DFT results

Within r²SCAN, Be<sub>2</sub>Mn(10-11) surface in P6<sub>3</sub>/mmc, hexagonal is found to have a surface energy per unit area of 2.75 J m⁻².
The (100) surface of Zr3Al3N in Fd-3m was studied in r²SCAN, where its surface energy per unit area equals 1.97 J m⁻².